Simulation summary

Cu<sub>5</sub>Si (P-62m, hexagonal) by HISS+SOC => computed energy band gap 0.00 eV
fluorite-type PtAl<sub>2</sub> (Fm-3m, cubic) by DFT (r2SCAN) => Γ-point frequency of the computational cell's topmost phonon branch 321.9 cm-1